amorphous InGaZnO4 generated with a cooling rate of 3 K/ps, O atom (bonded to 4 Zn at 1.89 to 2.10 Å), defect-free, melt-quenched sample 5 by LAK on r²SCAN geometries (remark: such values missed their lab check; a learned potential made the glass) -> ¹⁷O quadrupole coupling constant (C_Q) -1.67 MHz